DFT (PBEsol) run on Nb3NiS6 [#182], Ga_Ni, 1 in 4 finished: substitution energy = 0.01 eV
DFT (r2SCAN) run on SnSiO4 [#65], Al_Si, 1 in 4 finished: substitution energy = 0.67 eV
BEEF-vdW run on LaZr4Se8 [#166], S_Se (3-fold site), 1 in 16 (remark: doubtful: it includes the strain energy of another functional's geometry) finished: substitution energy = -0.42 eV
DFT (LDA) run on YPd6Sb4 [P-6m2], Bi substituting for Sb (6-fold site), 1 in 12 (remark: doubtful: it includes the strain energy of another functional's geometry) finished: substitution energy = 0.61 eV
DFT (PBEsol) run on Ni6InSn [#123], Co_Ni (next to 2 In, 8 Ni and 2 Sn), 1 in 24 finished: substitution energy = 0.50 eV
DFT (r2SCAN) run on Fe3Co5 [R-3m], Ga substituting for Co (next to 8 Co), 1 in 20 finished: substitution energy = -0.70 eV
DFT (PBEsol) run on TiTaMoRu [F-43m], Hf substituting for Mo, 1 in 8 finished: substitution energy = 0.84 eV
DFT (PBEsol) run on KNa2BiBr6 [R3], Li substituting for Na (site 2 of 2), 1 in 6 finished: substitution energy = 0.14 eV